Computed values

According to SevenNet-l3i5 (machine-learned potential), orthorhombic Ba2CuS3 (Immm, #71) has a lowest zone-center optical phonon frequency (negative if imaginary) of 49.01 1/cm.
At the LDA level, trigonal In2GaTe2Se (P-3m1, #164) (biaxially strained by +3% in the (11-20) plane) shows an energy relative to the unstrained structure of 12.64 meV per atom and an average in-plane stress (tensile positive) of 2.693 GPa.
At the r2SCAN level, tetragonal Mn3PtC (P-4m2, #115) shows an average volume per atom of 12.5 Å³ per atom.
According to TM, trigonal RbLiZnO2 (P3m1, #156) has a ΔH_f of -1.50 eV per atom.